At the PBE level, Rh<sub>2</sub>BeTe (No. 129) shows a volume of 18.2 Å³ per atom.

At the r2SCAN level, LiCaBi (No. 62) shows a density of 5.44 g/cm³, an energy above competing phases of -80 meV/atom and a cohesive energy of 2.95 eV/atom.

According to PBEsol, Sr<sub>2</sub>Ir<sub>2</sub>I (No. 187) has an energy of formation of -0.74 eV per atom.

According to LDA, the TaC–HfO<sub>2</sub>–SiO<sub>2</sub> heterostructure with 2.1 nm of HfO<sub>2</sub>, 0.5 nm of SiO<sub>2</sub> and an oxygen plane hosting 2 N has a threshold voltage of 0.167 V, a log10 of the gate leakage of -3.46 A/cm², a channel charge of 9.39 10¹²/cm², an effective work function of 4.37 eV and a work of separation of 6.18 J/m².

According to r2SCAN, half-Heusler TiIrSn has a largest atomic moment of 0.60 μB, a magnetisation of 0.19 T, a size of the spin polarisation at Fermi level of 71 % and a lead of parallel spins over the best other order of 30 meV per magnetic atom.

According to r2SCAN, Tl<sub>2</sub>UO<sub>4</sub> (No. 64) has a volume of 19.5 Å³ per atom.

At the r2SCAN level, NbSBr (Imm2) shows an energy of formation of -1.26 eV per atom.

According to HSE06, zircon-type ZrSiO<sub>4</sub> has a calculated least direct gap of 6.79 eV.

According to r2SCAN, BaCaSiO<sub>4</sub> (No. 62) has a calculated band gap of 5.07 eV.

At the r2SCAN level, LiMoO2(PO4) (Fddd) shows an energy of formation of -2.23 eV per atom.

According to r2SCAN, CuCr<sub>2</sub>O<sub>7</sub> (No. 15) has a density of 3.01 g/cm³, an energy above competing phases of -3 meV/atom and a cohesive energy of 4.61 eV/atom.

According to r²SCAN+rVV10, Rb<sub>3</sub>YAs<sub>2</sub> (No. 72) has an energy of formation of -0.86 eV per atom.